DFT results

* cubic Ga$_{3}$Mo [Pm$\bar{3}$m]: HSE06 density of states within about 0.2 eV of the Fermi level 0.433 states/eV per atom, spin polarisation near the Fermi level -7.14 %, largest spin moment on one atom 1.656 μB
* Rb2K2Ag2AsP [Pm]: PBEsol shear modulus (Hill average) 10.92 GPa, Young's modulus (Hill average) 28.19 GPa, highest zone-centre vibration of the computed cell 293.8 cm⁻¹, energy of mixing from RbKAgP and RbKAgAs in the P21/m structure 0.640 meV/atom, Poisson's ratio (Hill average) 0.291, longitudinal speed of sound in a polycrystal 3.041 km/s
* Li3SO4F [P-43m]: MS-B86bl volume 11 Å³ per atom
* rhombohedral MgCN$_{2}$ [R$\bar{3}$m], +0.75% [11$\bar{2}$0]/[1$\bar{1}$00] shear strain: HSE06 computed smallest direct gap 5.862 eV, energy relative to the unstrained cell 0.101 meV/atom, shear stress 0.395 GPa